Task: estimate the DFT (r2SCAN) result for Sr$_{5}$MgSn$_{2}$O (No. 8).
Answer: highest Γ-point phonon frequency of the simulation cell 416.7 cm-1 and mixing energy relative to Sr$_{6}$Sn$_{2}$O and Mg$_{6}$Sn$_{2}$O in the P$\bar{3}$m1 structure -16.28 meV/atom

Task: estimate the SevenNet-0 (machine-learned potential) result for MgCu2GeO4 (I-4).
Answer: highest Γ-point phonon frequency of the simulation cell 653.7 cm-1

Q: What does PET-OMat-S+D3(BJ) (machine-learned potential) give for HgZn$_{4}$SeS$_{3}$Te (No. 6)?
A: The highest Γ-point phonon frequency of the simulation cell is 321.4 cm-1 and the mixing energy relative to HgZn$_{4}$Se$_{4}$Te and HgZn$_{4}$S$_{4}$Te in the R3m structure is 7.852 meV/atom.

Task: estimate the MACE-MPA-0 (machine-learned potential) result for Lu$_{4}$S$_{3}$O$_{4}$ (No. 38).
Answer: highest Γ-point phonon frequency of the simulation cell 494.4 cm-1

Q: What does SevenNet-l3i5 (machine-learned potential) give for NaAcPb2Se3S (Imm2)?
A: The highest Γ-point phonon frequency of the simulation cell is 162.2 cm-1 and the mixing energy relative to NaAcPb$_{2}$S$_{4}$ and NaAcPb$_{2}$Se$_{4}$ in the I$\bar{4}$m2 structure is -0.908 meV/atom.

Q: What does DFT (LDA) give for GeSb$_{3}$ (No. 166)?
A: The highest Γ-point phonon frequency of the simulation cell is 156.6 cm-1.

Task: estimate the DFT-PBEsol result for In$_{3}$GaAs$_{2}$Sb$_{2}$ (No. 42).
Answer: highest Γ-point phonon frequency of the simulation cell 221.8 cm-1 and mixing energy relative to Ga$_{2}$AsSb and In$_{2}$AsSb in the P$\bar{4}$m2 structure 5.864 meV/atom

Task: estimate the PET-MAD-S 1.6 (machine-learned potential) result for SnAs$_{4}$S$_{7}$ (No. 8) (remark: doubtful: it relaxed to a cell whose proportions differ from the given one's by over 8%).
Answer: highest Γ-point phonon frequency of the simulation cell 447.0 cm-1